Simulation summary

According to DD-RSH-CAM, W(Zr) in triclinic HfZrO4 in P-1 (atomically ordered alloy) (remark: the carriers may be the host's own; a charge may not be stable) has a lowest value of q among the stable charge states of -2 e.
At the DD-RSH-CAM level, Al(Sn) in tetragonal rutile SnO2 (remark: a further charge may be stable; this method missed its lab check) shows a lowest value of q among the stable charge states of -1 e.
At the r²SCAN with HSE06 band edges level, interstitial N in monoclinic ZrO2 in P21/c (remark: a lower state may be missing; the guest may have taken a host atom's site; a further charge may be stable) shows a lowest value of q among the stable charge states of -3 e.
According to r²SCAN with HSE06 band edges, interstitial Ar in α-Si3N4 in P31c (remark: the carriers may be the host's own; a lower state may be missing; a charge may not be stable) has a lowest value of q among the stable charge states of -2 e.
At the DD-RSH-CAM level, Cu(Ge) in Ge-I (remark: a further charge may be stable; a charge may not be stable; this method missed its lab check) shows a lowest value of q among the stable charge states of -2 e.
At the DD-RSH-CAM level, C(Ti) in rhombohedral BaTiO3 (remark: a charge may not be stable; the carriers may be the host's own) shows a lowest value of q among the stable charge states of -2 e.
According to r²SCAN+rVV10 with HSE06 band edges, W on B's site in h-BN in P63/mmc (remark: a charge may not be stable) has a lowest value of q among the stable charge states of -2 e.
At the HSE level, Zn(i) in trigonal LiNbO3 (remark: a lower state may be missing; a further charge may be stable; this method missed its lab check) shows a lowest value of q among the stable charge states of 0.00 e.
According to HSE, La on Al's site in ScAl7N8 in Cm (an ordered alloy, on the 2a site with 4 N neighbours at a mean 1.91 Å) (remark: a charge may not be stable) has a lowest value of q among the stable charge states of -1 e.
According to r²SCAN with HSE06 band edges, P(i) in hafnon (HfSiO4) (remark: a lower state may be missing; a charge may not be stable; a further charge may be stable; the carriers may be the host's own) has a lowest value of q among the stable charge states of -5 e.
At the DD-RSH-CAM level, O on Sb's site in AlSb in F-43m (remark: a charge may not be stable; a further charge may be stable; this method missed its lab check) shows a lowest value of q among the stable charge states of -2 e.
At the DD-RSH-CAM level, Zn(C) in 3C-SiC (remark: a further charge may be stable; a charge may not be stable) shows a lowest value of q among the stable charge states of -1 e.